First-principles data

formula  space group  system  method  remark  result
the first intermediate in the aqueous cleavage of the Si-C bond of SiF3-CH=CH2 (a cluster model of a low-k film, as made or after a plasma) by F⁻  -  3 further explicit waters, etchant at 1 mol/L, associative path; at this point: adduct  ωB97M-V/SMD//B3LYP-D4  -  Wiberg bond order (WBO) of the silicon–carbon bond to the leaving group 0.77; IAO-derived charge of the silicon center 1.92 e; IAO partial charge of the leaving carbon atom -0.62 e
HI/Al-terminated RuAl(100) with an O precoverage of 13.0 nm⁻²  -  1.07 nm² cell  rev-vdW-DF2  the surface itself rearranges; the layer rearranges into a lower form than its reference; the layer has a lower arrangement that the search missed; may include a further rebuilding of the surface  net Bader charge of the adsorbate 0.03 e; work function change upon adsorption, ΔΦ -0.15 eV; largest harmonic frequency of the adsorbed species 2168 cm^-1
clean (001) surface of monoclinic WO$_3$  -  ordered monolayer of the carboxylic acid C12H22O2 (R-COOH → RCOO* + H*, R = undec-10-enyl, H* on a surface anion), 1.84 molecules per nm², 1 per cell  optB88-vdW on rev-vdW-DF2 geometries  this kind of calculation missed its lab check; such changes were mostly too negative; protons moved, so the layer isn't quite the equation's product  work function change upon coating (vacuum level shift, no band bending) -1.26 eV
S-covered Nb(110) at a coverage of 3.3 S atoms/nm², starting from the clean surface  -  0.92 nm² cell  r²SCAN+rVV10  from a provisional projection  back-bond strength as mean ICOHP before modification, Nb–Nb bonds that stay intact at surface Nb bonding to 1 added S -2.13 eV; mean ICOHP of the intact Nb–Nb back bonds after modification, for surface Nb bonded to 1 added S -1.99 eV
clean AlN (10-10)  -  reaction GeH4(g) → GeH3* + H* (dissociative adsorption; GeH3 goes to the Al atom and H to the N atom) at two top atoms that face each other across a trough (bare Al and bare N), 1.23 nm² cell  rev-vdW-DF2//r²SCAN+rVV10  not checked against measurements  E$_{ads}$ before reaction (negative = bound) -0.51 eV; E(product) − E(separated reactants) -1.84 eV
hydroxylated (-111) face of monoclinic-phase HfO$_2$ bearing 2.3 terminal and 2.3 bridging OH groups per square nanometer  -  surface Hf atom (bonded to 6 O, and to O of the adsorbate; 1.5 Å below the adsorbate-free surface's top heavy atom) beside the adsorbed product of the step O-HfBr3* + H2O → O-HfBr2(OH)* + HBr (earlier: HfBr4 binds at O-H and loses Br as HBr), coverage 0.76 per nm²  r²SCAN+rVV10  the product may have lower forms  shortest Hf-O bond distance 2.07 angstrom; largest bonded Hf–O distance 2.32 angstrom; length of the Hf-O bond to the adsorbed species 2.17 angstrom
Zn substituting on the Al site at the (211) twin interface in the θ phase CuAl$_2$  -  substituting for Al 1.5 Å from the boundary plane, one solute atom per 0.74 nm²  r2SCAN  not checked against measurements  solute binding energy relative to a substitutional site in bulk CuAl$_2$, negative if bound -0.17 eV
elementary step AlI$_3$* → AlI$_2$* + I* on Al$_3$Ti(110) (Al termination) with N(CH$_3$)$_2$ pre-adsorbed at 3.6 per nm²  -  1.4 nm² cell  r²SCAN+rVV10//rev-vdW-DF2  the same calculation in rev-vdW-DF2 missed its lab check on clean surfaces' barriers; the barrier may be too high, as the path starts above the reactants' lowest state; the saddle has no imaginary mode on a rigid slab; the layer rearranges into a higher form than its reference, and a lower one may exist  E$_{TS}$ relative to the gas-phase reactant -0.43 eV; transition-state destabilisation relative to the clean surface, both energies referenced to the gas (positive = less stable) 2.04 eV
gallium zinc oxide (amorphous, 2 Ga per 1 Zn)  -  Ga atom (neighbours O at 1.83, 1.84 and 1.91 Å; H at 1.64 Å; nearest metal Zn at 3.16 Å; 1.64 Å from the defect) at interstitial H (charge -1; as H on metal; nearest metals Ga at 1.6 Å, Zn at 1.8 Å, Zn at 3.0 Å, Ga at 3.4 Å and Ga at 3.4 Å)  r2SCAN  such values missed their lab check; a learned potential made the glass; usually not the lowest form at this charge  ⁷¹Ga NMR quadrupolar coupling parameter C_Q 17.1 MHz; EFG tensor asymmetry 0.43
zinc-blende BP  F-43m  Cr on B's site, charge -1  r2SCAN  -  diagonal element of the isotropic on-site force-constant matrix of Cr 26.6 eV/Å²
CH3CHCH2N(CH3)CH3 adsorbed on Al-terminated Ni2Al3(10-11)  -  -  RPBE//rev-vdW-DF2  the same calculation in rev-vdW-DF2 missed its lab check  reaction energy to form it from the gases CH$_4$, NH$_3$ and H$_2$ 4.50 eV
indium zinc oxide (amorphous, 1 In per 3 Zn)  -  O atom (neighbours Zn at 1.87 Å (which has 3 O), Zn at 2.02 Å (4 O), Zn at 2.08 Å (4 O), In at 2.26 Å (5 O); 1.49 Å from the defect) at an O vacancy (charge +2; the missing O was bonded to 1 In and 3 Zn; nearest metals Zn at 2.1 Å, Zn at 2.1 Å, In at 2.5 Å, Zn at 2.8 Å and In at 3.3 Å)  LAK on r²SCAN geometries  such values missed their lab check; a learned potential made the glass; the sign means little, as η is near 1  ¹⁷O C_Q -1.27 MHz; EFG tensor asymmetry 0.60